Calculated properties

Calculations on monoclinic Y3C3SCl in C2/m (wavelength: 633, thickness: 10) with r2SCAN+rVV10 yield a least plasma energy over polarisations of 0.18 eV, a width of the clear window above the lowest plasmon of 0.00 eV, a reflectance at 633 nm of 41 %, a plasmonic quality −ε1/ε2 at 633 nm of 0.00, a lightness L* of 69 and a redness a* of 1.
With r2SCAN+rVV10, we obtain for rhombohedral LiBiNb2S4 (lithium bismuth niobium sulfide) in R-3m a least plasma energy over polarisations of 0.97 eV, a share of sunlight that a flat surface absorbs of 56 %, a plasmonic quality −ε1/ε2 at 633 nm of 0.00 and a reflectance at 633 nm of 43 %.
Calculations on MgPtSn in F-43m with r2SCAN+rVV10 yield a least plasma energy over polarisations of 7.42 eV, a share of sunlight that a flat surface absorbs of 23 % and a ratio of the second-greatest to the greatest of the three principal plasma energies of 1.
With r2SCAN+rVV10, we obtain for monoclinic LuCBr in C2/m a least plasma energy over polarisations of 0.40 eV, a share of sunlight that a flat surface absorbs of 54 %, a plasmonic quality −ε1/ε2 at 633 nm of 0.00, a reflectance at 633 nm of 35 %, a transmittance of daylight through a film 10 nm thick of 95 % and a contrast of the reflectance between polarisations at 633 nm of 82 points.